Formula, Case, Functional, Remark, Segregation energy from an interstitial site in bulk W (negative if bound) (most stable site) [eV]
bcc W symmetric tilt Σ9 (114)/[1-10] GB with C solute, solute concentration at the boundary of 1 atom/0.85 nm², DFT (PBEsol), the same calculation in r2SCAN missed its lab check, -3.19